r2SCAN with HSE06 band edges gives the AlP(001)/Sn interface (remark: this method failed a lab check: a barrier's change between two contacts on one III–V crystal; this method failed a lab check: a barrier's change between two nitrides or other such compounds on Si or Ge) an n-type SBH of 0.56 eV and a p-type SBH of 1.70 eV.
HSE06 + SOC predicts that In0.3125Al0.25Ga0.4375As/In0.1875Ga0.8125As0.8125P0.1875 on InP(001) has a conduction band offset Ec(In0.1875Ga0.8125As0.8125P0.1875) − Ec(In0.3125Al0.25Ga0.4375As) of -0.128 eV, a valence band offset Ev(In0.3125Al0.25Ga0.4375As) − Ev(In0.1875Ga0.8125As0.8125P0.1875) of -0.144 eV, a computed energy gap of In0.3125Al0.25Ga0.4375As of 1.014 eV and a computed energy gap of In0.1875Ga0.8125As0.8125P0.1875 of 0.743 eV.
r2SCAN+rVV10 predicts that BaMoO4(001) (I41/a)/Bi2GeO5(100) (Cmc21) has an ideal work of separation of 0.93 J m-2, a minimum interfacial distance of 2.46 Å and an interface dipole barrier of -0.75 eV.
dielectric-dependent PBE0 predicts that 4H-SiC with a Be0.6Hf0.4O1.4 overlayer (remark: a learned potential made the glass) has a computed gate dielectric bandgap of 6.953 eV.